| compound | space group | functional | DOS at the Fermi level (SOC included) [per eV per atom] |
|---|---|---|---|
| Ca₂PtAu | No. 11 | r2SCAN | 0.36 |